orthorhombic Ge3Pb2C3 (space group #42)
functional: PBEsol
density of states within about 0.2 eV of the Fermi level: 0.039 states/eV per atom
shear modulus (Hill average): 59.06 GPa
Young's modulus (Hill average): 148.2 GPa
Poisson's ratio (Hill average): 0.255
longitudinal speed of sound in a polycrystal: 4.736 km/s
transverse speed of sound in a polycrystal: 2.717 km/s

monoclinic In4Al4P3As5 (space group #8)
functional: r²SCAN
theoretical smallest direct gap: 1.378 eV

Cs3SeO4F (space group P-43m)
functional: SevenNet-0 (machine-learned potential)
remark: without LO-TO splitting
top optical phonon: 785 cm-1

rhombohedral Ba2OsBiO6 (space group #148), ε_[1-100] = -1.5%, uniaxial
functional: SOGGA
remark: not the ground state
net moment: 0.3 μB/atom